We ran r2SCAN + T-matrix and Boltzmann transport on bromine substituting for carbon in 4H-carborundum (4H, hexagonal carbon site, +3 charge state, defect density 1e20 cm⁻³, electron-phonon scattering neglected, isotropic average) (remark: this method missed its lab check on dopants that give free carriers; the defect's scattering is probably a little low) and found that its LTC at 300 K with a 20 nm boundary MFP is 23.8 W/(m·K), its LTC at 300 K with a 100 nm boundary MFP is 47.5 W/(m·K) and its LTC at 300 K with a 1000 nm boundary MFP is 78.5 W/(m·K).